DFT results

- gaseous AlMe2, name: dimethylaluminium: ωB97M-V//ωB97X-D3(BJ) Al 3p character of the orbital vacated on vertical ionization 40 %, Al 3s character of the orbital vacated on vertical ionization 29 %, C 2p character of the orbital vacated on vertical ionization 15 %, H 1s character of the orbital vacated on vertical ionization 5 %, C 2s character of the orbital vacated on vertical ionization 4 %, fraction of the vertically ionized orbital outside the occupied free-atom shells 7 %